First-principles data

Within transition-state theory on r2SCAN+rVV10, the reaction Hf(NMe2)4 → Hf(NMe2)3* + NMe2* (Hf(NMe2)4 = tetrakis(dimethylamido)hafnium) at a full inhibitor layer of bis(dimethylamino)dimethylsilane (bound by SiMe2(NMe2)2 → SiC4H12N* + C2H6N*; 1.3 per nm²) on W (110), bare (1.48 nm² cell, gas at 10 Pa) (remark: not checked against measurements; an unconfirmed saddle; the inhibitors move aside, over an unknown barrier; the product can fall back, so it assumes a further step that takes 1 s; with estimated vibrations) is found to have a log10(net TOF / s⁻¹) at 150 °C, without competing reactions of -29.6, a log10(net TOF / s⁻¹) at 250 °C, without competing reactions of -27.7 and a log10(net TOF / s⁻¹) at 350 °C, without competing reactions of -26.4.
Within transition-state theory on r2SCAN+rVV10, the reaction Mo(CO)6 → Mo(CO)5* + CO at a full inhibitor layer of trichloro(propyl)silane (bound by Si(nPr)Cl3 + H* → SiC3H7Cl2* + HCl; 2.7 per nm²) on amorphous Al2O3 with 7.2 OH per nm² (1.11 nm² cell, gas at 10 Pa) (remark: not checked against measurements; a higher saddle may lie on the way; one patch of a glass that a learned potential made; the slab has a lower form; with estimated vibrations) is found to have a log10(net TOF / s⁻¹) at 150 °C, without competing reactions of -35.1, a log10(net TOF / s⁻¹) at 250 °C, without competing reactions of -28.5 and a log10(net TOF / s⁻¹) at 350 °C, without competing reactions of -23.9.
Within transition-state theory on HSE06-D3(BJ)//r2SCAN+rVV10, the reaction O-[C3H9Si]* + Ru(EtCp)2 → O-Ru(EtCp)* + [C3H9Si]EtCp (Ru(EtCp)2 = bis(ethylcyclopentadienyl)ruthenium) at a full inhibitor layer of (dimethylamino)trimethylsilane (bound by SiMe3(NMe2) + H* → SiC3H9* + C2H7N; 2.8 per nm²), less one molecule per cell, on a-SiO2 with a surface OH coverage of 4.1 per nm² (1.45 nm² cell, gas at 10 Pa) (remark: not checked against measurements; a higher saddle may lie on the way; from a constrained structure, not a true saddle; one patch of a glass that a learned potential made; the separated products may be too high; the slab has a lower form; with estimated vibrations) is found to have a log10(net TOF / s⁻¹) at 150 °C, without competing reactions of -44.8, a log10(net TOF / s⁻¹) at 250 °C, without competing reactions of -36.9 and a log10(net TOF / s⁻¹) at 350 °C, without competing reactions of -31.5.
The reaction SiMe3(NMe2) → SiMe3* + NMe2* (SiMe3(NMe2) = (dimethylamino)trimethylsilane) on bare Ru(10-10) (0.92 nm² cell, gas at 10 Pa) was studied in transition-state theory on rev-vdW-DF2//r2SCAN+rVV10 (remark: this method missed its lab check on sticking probabilities; its electronic state is in doubt; r2SCAN+rVV10's magnetism here may be an artefact; the product can fall back, so it assumes a further step that takes 1 s; with estimated vibrations), where its log10(net TOF / s⁻¹) at 150 °C, without competing reactions equals 0.7, its log10(net TOF / s⁻¹) at 250 °C, without competing reactions equals 2.2, its log10(net TOF / s⁻¹) at 350 °C, without competing reactions equals -0.2 and its log10(net TOF / s⁻¹) at 450 °C, without competing reactions equals -2.2.